First-principles data

monoclinic hafnia, nearest-neighbor Sr_Hf–C_O pair, charge -1, spin 1/2, on the O site with 3 Hf at a mean 2.08 Å, about C1 symmetry
functional: r²SCAN on HSE06 geometries
net spin magnetization summed over all C sites: 0.71 electrons
net spin magnetization summed over all Hf sites: 0.07 electrons
net spin magnetization summed over all O sites: 0.22 electrons
net spin magnetization summed over all Sr sites: 0.00 electrons